Calculated properties

At the PET-OMAD-S (machine-learned potential) level, rhombohedral KCu₂BiCl₆ [R3̄] shows a formation energy of -0.97 eV/atom.
According to rMS-RPBEl, rhombohedral In₃Al₄P₄Sb₃ [R3m] (remark: doubtful: it includes the strain energy of another functional's geometry) has a formation energy of -0.23 eV/atom.
According to HSE, rhombohedral In₃Al₂PAs₄ [R3m] has a formation energy of -0.44 eV/atom.
According to RPA@r²SCAN, orthorhombic MoPt [Pmma] (remark: doubtful: it includes the strain energy of another functional's geometry) has a formation energy of -0.38 eV/atom.
According to r²SCAN+D3(BJ)-ATM, Au2CuSn [R3m] has a formation energy of 0.00 eV/atom.
According to GGA-PBEsol, Sr2P [I41/amd] has a formation energy of -0.83 eV/atom.
According to DFT-LDA, monoclinic GaBiSe [P2₁/m] (remark: doubtful: it includes the strain energy of another functional's geometry) has a formation energy of -0.24 eV/atom.
At the DFT-LDA level, trigonal HgAlSBr [P3m1] shows a formation energy of -0.90 eV/atom.
At the GGA-PBEsol level, orthorhombic IrAsTe [Pca2₁] shows a formation energy of -0.45 eV/atom.
At the r²SCAN+SOC level, trigonal Ga₂Al₂N₃P [P3m1] shows a formation energy of -0.85 eV/atom.
According to vdW-DF-C09, monoclinic SbGa₃Se₄S₂ [Cm] (remark: doubtful: it includes the strain energy of another functional's geometry) has a formation energy of -0.50 eV/atom.
According to vdW-DF3-opt2, orthorhombic BiSbSe₃ [Pmn2₁] (remark: doubtful: it includes the strain energy of another functional's geometry) has a formation energy of -0.31 eV/atom.
According to GGA-PBEsol, tetragonal NaCuZnSnSe₄ [I4̄] has a formation energy of -0.50 eV/atom.
According to PET-OMAD-S (machine-learned potential), cubic MgTiIrAl [F4̄3m] has a formation energy of -0.59 eV/atom.
At the AM05 level, Cd2Zn4Se4STe [P1] (remark: doubtful: it includes the strain energy of another functional's geometry) shows a formation energy of -0.60 eV/atom.
According to DFT-LDA, cubic CuGaC₄P₄ [P4̄3m] has a formation energy of 1.31 eV/atom.